Computed values

compound & case & functional & remark & result \\
\hline
polar orthorhombic ZrO₂ (space group 29) with cation-site Sc at 12.5% and compensating O vacancies on 3.12% of the O sublattice & (001)-oriented film at +2% epitaxial strain, biaxial, one Zr₂₈Sc₄O₆₂ special quasirandom structure, uniform switching through the t-phase & HSE06 on r²SCAN+rVV10 geometries & not checked against measurements; the polar phase is strongly distorted; probably an upper bound; the tetragonal structure is distorted & polarisation switching barrier 17.1 meV per formula unit \\
reaction Ni(tmeda)Cl2(g) + CH3CH2OH(g) → Ni(s) + tmeda(g) + CH3CHO(g) + 2 HCl(g) & tmeda: tetramethylethylenediamine & rev-vdW-DF2 & this method missed its lab check, putting depositions too far uphill & electronic energy of reaction 1.53 eV; ΔrG at 200 °C, pi = 1 bar for every gas -0.37 eV; ΔrG at 300 °C, pi = 1 bar for every gas -0.69 eV; ΔrG at 400 °C, pi = 1 bar for every gas -1.01 eV \\
β-Si₃N₄(0001) (6.0 NH₂/nm², 6.0 NH/nm²) & N atom (in a molecule with no bond to the surface; bonded to H, N and C; donating an H bond to N) of intact adsorbed benzotriazole, surface concentration Γ = 0.67 nm⁻² & HSE06 ΔSCF on r²SCAN+rVV10 geometries & not checked against measurements & core-level N 1s binding-energy shift (relative to N bonded to H, C and N in gaseous benzotriazole) -2.24 eV \\
clean Ru(0001) & band of the skeletal bend at CH bonded to two C and Co (mixed with the antisymmetric Co-C stretch of CH bonded to two C and Co; 2 modes per cell) at the reacting site after the step CoCp(CO)2 → Co(C5H5)(CO)* + CO*, A_cell = 1.0 nm² & PBEsol & not checked against measurements; the product may have lower forms & infrared band strength per cell for out-of-plane polarisation 2.5 km/mol \\